Simulation summary

compound, space group, case, method, remark, electronic DOS in a window of about ±0.2 eV centered on the Fermi energy [states/eV per atom]
tetragonal intermetallic Ag2Al (110) surface, P4/nmm, film thickness 8.1 Å, r2SCAN+rVV10, doubtful, 0.328
tetragonal intermetallic Hf3Pd5 (110) surface, P4/mmm, film thickness 4.8 Å, DFT-r2SCAN, -, 0.817